The initial uptake of TiBr4 after the inhibitor (dimethylamino)trimethylsilane (100 Pa; a layer with a one-molecule gap in each cell wherever it stays, which leaves SiOCH with none) on bare Cu(111) versus methylated amorphous SiO2 (a model of SiOCH), with 2.8 Si-CH3 and 1.4 OH per nm² (precursor at 10 Pa) was studied in transition-state theory on optB88-vdW//r2SCAN+rVV10 (no better than guessing on published processes) (remark: r2SCAN+rVV10 missed its lab check on sticking probabilities; first steps on ideal surfaces, not a film's selectivity; one patch of a glass that a learned potential made; the limits are for a further step that takes 1 s or no time; the slab may have a lower form; this approach missed its lab check on selectivity; uptake on Cu(111) is rough), where its lower limit of log_10[R_uptake(Cu(111))/R_uptake(SiOCH)] at 250 °C equals -1.3, its lower limit of log_10[R_uptake(Cu(111))/R_uptake(SiOCH)] at 400 °C equals -3.6, its lower limit of log_10[R_uptake(Cu(111))/R_uptake(SiOCH)] at 550 °C equals -5.1, its upper limit of log10 of the uptake rate on Cu(111) over that on SiOCH at 250 °C equals 2.7, its upper limit of log10 of the uptake rate on Cu(111) over that on SiOCH at 400 °C equals 3.1 and its upper limit of log10 of the uptake rate on Cu(111) over that on SiOCH at 550 °C equals 3.3.